{"formula": "[Cd(NO3)2(H2O)4](aq)", "case": "pentagonal bipyramidal, singlet, ligand bound by 3 O; ligand, in any protonation state: nitrate", "xc": "B3LYP-D4/C-PCM with 12 explicit outer waters", "dav(Cd–O_ligand) [Å]": 2.578, "mean Cd–O(water) bond distance [Å]": 2.302, "nHB donated to outer-shell waters": 7, "hydrogen-bond number NHB (donor: outer waters, acceptor: solute)": 6}
{"formula": "aqueous-phase [Cd(H3SiO4)(H2O)5]+", "case": "octahedral, singlet, ligand bound by 1 O, protonated at O ×3; ligand, in any protonation state: silicate", "xc": "B3LYP-D4/C-PCM with 12 explicit outer waters", "dav(Cd–O_ligand) [Å]": 2.216, "mean Cd–O(water) bond distance [Å]": 2.384, "nHB donated to outer-shell waters": 11, "hydrogen-bond number NHB (donor: outer waters, acceptor: solute)": 6}
{"formula": "aqueous [Cd(HO2)3(H2O)2]⁻", "case": "trigonal bipyramidal, singlet, ligand bound by 3 O, protonated at O ×3; ligand, in any protonation state: peroxide", "xc": "B3LYP-D4/C-PCM with 12 explicit outer waters", "dav(Cd–O_ligand) [Å]": 2.240, "mean Cd–O(water) bond distance [Å]": 2.407, "nHB donated to outer-shell waters": 4, "hydrogen-bond number NHB (donor: outer waters, acceptor: solute)": 8}